Computed values

We ran B3LYP-D4/C-PCM with no outer waters on aqueous [Pd(C2H6NO)(H2O)2]⁺ (square planar, singlet, ligand bound by 1 alcohol O and 1 amine N; ligand, in any protonation state: ethanolamine) and found that its d(Pd–O, ligand alcohol) is 1.965 Å, its Pd–N coordination bond length for the ligand's amine group is 2.026 Å and its palladium–water bond length is 2.116 Å.